Calculated properties

Formula & Symmetry & Case & Method & Remark & Result \\
\hline
ZnAg$_5$ & No. 123 & - & HSE06 & - & calculated E$_{gap}$ 0.00 eV \\
KMgAgTe$_2$ & No. 119 & - & PBEsol & - & m$_e$* 0.16 m₀ \\
Sc$_2$AuIn & No. 123 & under an applied pressure of 0.5 GPa & r2SCAN & - & lattice parameter a 3.363 angstrom; lattice parameter c 7.355 angstrom; crystal density 8.019 g cm⁻³; avg. NN distance r$_{NN}$ 2.964 angstrom; minimum distance from Sc to its nearest neighbors 2.920 angstrom; d$_{max}$ from Sc to its first coordination shell 3.391 angstrom \\
Hf3Zr3AuSn & R3 & - & PET-OMat-S (machine-learned potential) & - & bulk modulus B$_0$ 113 GPa \\
Li$_6$YLuAs$_4$ & No. 12 & biaxially strained by +1% in the (100) plane & DD-RSH-CAM+SOC & - & calculated lowest direct bandgap 0.585 eV \\
Sc2HfTe4 & Cmmm & - & HSE06 & - & V/N 27.6 Å3/atom \\
Hg5Se4Te & R3m & - & r²SCAN+rVV10 & - & formation enthalpy -0.20 eV/atom \\
TaMoVCrC$_2$ & No. 99 & +1% [110] uniaxial strain & HSE06 & without LO-TO splitting & top zone-centre optical mode 732 cm⁻¹ \\
MgHgZn$_3$Te$_5$ & No. 160 & - & r2SCAN & - & hole conductivity effective mass (directional harmonic mean) 0.251 m₀ \\
Ba4SnSiTe8 & Pm & - & MACE-MPA-0 (machine-learned potential) & - & formation enthalpy -1.09 eV/atom \\
Au$_4$Zn & No. 139 & - & PBEsol & without LO-TO splitting & top zone-centre optical mode 180 cm⁻¹ \\
Al$_4$SiO$_8$ & No. 12 & - & PBEsol & - & m$_e$* 0.40 m₀ \\
Hf4CN & Cmmm & - & rev-vdW-DF2 & doubtful: it includes the strain energy of another functional's geometry & formation enthalpy -1.04 eV/atom \\
1T-HfSe2 & P-3m1 & at 1 GPa & rev-vdW-DF2 & without LO-TO splitting & top zone-centre optical mode 218 cm⁻¹ \\
Ba2LaRuO6 & P-1 & at 4 GPa & MS-B86bl & not the ground state & magnetic moment per atom 0.30 μ_B/atom \\
LaSnSbO6 & P312 & - & PBEsol & without LO-TO splitting & top zone-centre optical mode 647 cm⁻¹ \\